Computed values

Q: What does rev-vdW-DF2//r2SCAN+rVV10 give for the reaction Mo(cht)(CO)3 → Mo(cht)(CO)2* + CO* (Mo(cht)(CO)3 = tricarbonyl(cycloheptatriene)molybdenum) at a full inhibitor layer of trimethoxy(propyl)silane (bound by Si(nPr)(OMe)3 → SiC5H13O2* + CH2O* + ½ H2; 2.0 per nm²) on bare W(110) (1.48 nm² cell) (remark: not checked against measurements; from a constrained structure, not a true saddle; the inhibitors move aside, over an unknown barrier)?
A: The TS energy relative to separated reactants is 0.59 eV, the barrier height measured from the adsorbed state is 1.37 eV and the inhibitor-induced shift in transition-state energy (inhibited minus uninhibited surface, each at its best site) is 5.81 eV.

Q: What does r2SCAN on r2SCAN+rVV10 geometries give for the reaction Si-N + HF → Si-F + H-N of one molecule with one Si-N bond in hydrogenated amorphous silicon carbonitride (SiCN:H) with 39% H (modelled as Si36N22C28H54) (at one 1.72 Å bond picked as typical, with the attacked Si bonded to 3 N and 1 C, and the leaving N to 1 H and 2 Si at angles of 118° and 128° to the bond) (remark: barely checked against measurements; the glass is a bond-switching model; other bonds change too; probably about 0.2 eV too low, to judge by coupled cluster on molecules; the highest of 3 saddles; a higher saddle may lie on the way)?
A: The ETS (vs. free gas + empty glass) is 0.79 eV and the Ea (from the molecule's lowest state next to the bond) is 1.05 eV.

Task: estimate the r2SCAN+rVV10 result for the reaction O-[C5H13O2Si]* + Hf(OtBu)4 → O-Hf(OtBu)3* + [C5H13O2Si]OtBu* (Hf(OtBu)4 = tetrakis(tert-butoxo)hafnium) at a full inhibitor layer of trimethoxy(propyl)silane (bound by Si(nPr)(OMe)3 + H* → SiC5H13O2* + CH4O; 2.5 per nm²), less one molecule per cell, on amorphous HfO₂ with 6.7 OH/nm² (1.19 nm² cell) (remark: not checked against measurements; an unconfirmed saddle; one patch of a glass that a learned potential made).
Answer: TS energy relative to separated reactants 0.60 eV

Task: estimate the PBE0-D3(BJ) on r2SCAN+rVV10 geometries result for the reaction P-O + H2 → P-H + H-O of one molecule with one P-O bond in Si₂₈B₆P₄O₇₅ model of BPSG with three B and two P for every 14 Si (at one 1.56 Å bond picked as typical, with the attacked P bonded to 4 O, and the leaving O to 1 P and 1 Si at an angle of 147° to the bond) (remark: barely checked against measurements; the glass is a bond-switching model; probably about 0.2 eV too low, to judge by coupled cluster on molecules; the highest of 2 saddles; the H passes by way of another atom; a higher saddle may lie on the way).
Answer: ETS (vs. free gas + empty glass) 2.16 eV and Ea (from the molecule's lowest state next to the bond) 2.30 eV

Q: What does r2SCAN+rVV10 give for the reaction O-H* + RuO4 → O* and (RuO4·H)* on model native oxide of Cu: Cu₂O(100), bridging OH coverage 5.6 per nm² (1.43 nm² cell) (remark: this method missed its lab check on barriers)?
A: The TS energy relative to separated reactants is -1.72 eV.

Task: estimate the HSE06-D3(BJ)//r2SCAN+rVV10 result for the reaction O-[C3H9Si]* + Hf(NMe2)4 → O-Hf(NMe2)3* + [C3H9Si]NMe2 (Hf(NMe2)4 = tetrakis(dimethylamido)hafnium) at a full inhibitor layer of (dimethylamino)trimethylsilane (bound by SiMe3(NMe2) + H* → SiC3H9* + C2H7N; 3.9 per nm²), less one molecule per cell, on amorphous Ta₂O₅ with 4.7 OH/nm² (1.27 nm² cell) (remark: not checked against measurements; from a constrained structure, not a true saddle; one patch of a glass that a learned potential made; the slab has a lower form).
Answer: TS energy relative to separated reactants 1.39 eV and barrier height measured from the adsorbed state 2.09 eV

Q: What does optB88-vdW//r2SCAN+rVV10 give for the reaction Mo(CO)6 → Mo(CO)5* + CO* on bare Mo(110) (1.12 nm² cell) (remark: r2SCAN+rVV10 missed its lab check on barriers; a higher saddle may lie on the way)?
A: The TS energy relative to separated reactants is -4.32 eV.

Q: What does rev-vdW-DF2//r2SCAN+rVV10 give for the reaction Ru(PhEt)(Et-chd) → Ru(PhEt)* + Et-chd* (Ru(PhEt)(Et-chd) = (1-ethyl-1,4-cyclohexadiene)(ethylbenzene)ruthenium) at a full inhibitor layer of ethanol (bound by EtOH → C2H5O* + ½ H2; 6.7 per nm²) on bare TiN(100) surface (1.78 nm² cell) (remark: not checked against measurements; a surface atom is drawn up, over an unknown barrier; from a constrained structure, not a true saddle)?
A: The TS energy relative to separated reactants is 6.39 eV and the inhibitor-induced shift in transition-state energy (inhibited minus uninhibited surface, each at its best site) is 6.00 eV.